Calculated properties

Formula  Symmetry  Case  Theory  Result
zircon ScVO₄  -  Cr-on-Sc substitution  r2SCAN with HSE06 band edges  emission FWHM at room temperature for electron capture in charge state +1 0.63 eV
CdGeP₁.₂₅As₀.₇₅  I4̄2d, No. 122  disordered solid solution  hybrid DFT (HSE06)  calculated electronic band gap 1.2 eV
ordered In₀.₅Al₀.₅WO₄(0001)  P3̄m1, No. 164  outermost layer half a layer of In, subsurface O  r2SCAN+U  outward shift δz of outer In atoms with respect to mid-slab -0.17 angstrom
RhSbP  P2₁/c, No. 14  P monovacancy, at the allowed chemical potentials that minimize its formation energy  r2SCAN with HSE06 band edges  formation energy E_f of the defect with charge 0 for a Fermi level at the top of the valence band 2.16 eV; formation energy E_f of the defect with charge -1 for a Fermi level at the top of the valence band 2.17 eV
CsOH·2H2O  Pca21  (010) surface, ending in O over H  DFT (r2SCAN)  occupied surface-state energy relative to the VBM 0.43 eV; bulk CBM minus lowest unoccupied surface-state energy 0.18 eV; mean in-plane tensile surface stress 0.1 N/m
w-AlN  -  defect pair of a Hf-on-Al substitution and a Ti-on-Al substitution  hybrid DFT (HSE06)  E_bind for (Hf_Al-Ti_Al)⁺² from Hf_Al⁺¹ + Ti_Al⁺¹ (> 0 is attractive) -0.51 eV; E_bind for (Hf_Al-Ti_Al)⁺¹ from Hf_Al⁺¹ + Ti_Al⁰ (> 0 is attractive) 0.21 eV; E_bind for (Hf_Al-Ti_Al)⁰ from Hf_Al⁰ + Ti_Al⁰ (> 0 is attractive) 1.00 eV; E_bind for (Hf_Al-Ti_Al)⁻¹ from Hf_Al⁰ + Ti_Al⁻¹ (> 0 is attractive) 0.91 eV
ordered Ga₀.₇₅Al₀.₂₅P  I4̄2m, No. 121  P-on-Al antisite defect  hybrid DFT (HSE06)  (+1/+2) defect level above the top of the valence band 1.21 eV; (+1/+2) defect level below the bottom of the conduction band 1.07 eV; (0/+1) defect level above the top of the valence band 1.37 eV; (0/+1) defect level below the bottom of the conduction band 0.92 eV; (−1/0) defect level above the top of the valence band 2.16 eV; (−1/0) defect level below the bottom of the conduction band 0.13 eV
CaLa₂TiO₆(111)  P2₁/c, No. 14  outermost layer O, subsurface O and 2 O, from the bulk band edges  hybrid DFT (HSE06)  ionization energy 6.7 eV
ScOCl  Pmmn  Ni on Sc's site  DD-RSH-CAM  (−1/0) defect level above the top of the valence band 1.35 eV; (−1/0) defect level below the bottom of the conduction band 6.49 eV
Hf3ZrS8  R-3m  Fe on Hf's site  r2SCAN+rVV10 with HSE06 band edges  (0/+1) defect level above the top of the valence band 0.38 eV; (0/+1) defect level below the bottom of the conduction band 1.32 eV; (−1/0) defect level above the top of the valence band 0.58 eV; (−1/0) defect level below the bottom of the conduction band 1.12 eV; (−2/−1) defect level above the top of the valence band 1.51 eV; (−2/−1) defect level below the bottom of the conduction band 0.19 eV
wurtzite GaN  P6₃mc, No. 186  defect pair of a P-on-N substitution and a Sc-on-Ga substitution  DFT (r2SCAN)  E_bind for (P_N-Sc_Ga)⁺¹ from P_N⁺¹ + Sc_Ga⁰ (> 0 is attractive) -0.24 eV; E_bind for (P_N-Sc_Ga)⁰ from P_N⁰ + Sc_Ga⁰ (> 0 is attractive) -0.27 eV
Ba₃Lu₂O₆(001)  I4/mmm, No. 139  outermost layer O, subsurface Ba  DFT (r2SCAN)  outward shift δz of outer O atoms with respect to mid-slab -0.04 angstrom
BiNbO₄(001)  P1̄, No. 2  outermost layer O, subsurface Bi, from the bulk band edges  hybrid DFT (HSE06)  EA 3.7 eV
ordered ZnSiAs₀.₅P₁.₅  C2, No. 5  P monovacancy, 2b position, fractional coordinates 0, 0.74, 0.5  r2SCAN with HSE06 band edges  (0/+1) defect level above the top of the valence band 0.91 eV; (0/+1) defect level below the bottom of the conduction band 0.99 eV; (−1/0) defect level above the top of the valence band 1.05 eV; (−1/0) defect level below the bottom of the conduction band 0.85 eV
Ba₃Y₄O₉  R32, No. 155  -  DFT (r2SCAN)  convex hull distance ΔE_hull 24 meV/atom; atomisation energy per atom 6.47 eV per atom; volumetric mass density 5.55 g/cc
La2AgP2O  C2/m  S on O's site, in the growth that favours it most  r2SCAN with HSE06 band edges  formation energy E_f of the defect with charge 0 for a Fermi level at the top of the valence band 1.61 eV